Calculated properties

wurtzite AlN, Sc-for-Al substitution paired with a Zr-for-Al substitution, defect charge 0, electron spin 1/2, point symmetry ~C1 by PBEsol on HSE06 geometries -> sum of Al atomic spin populations 0.17 electrons, sum of N atomic spin populations 0.27 electrons, sum of Sc atomic spin populations 0.28 electrons, sum of Zr atomic spin populations 0.29 electrons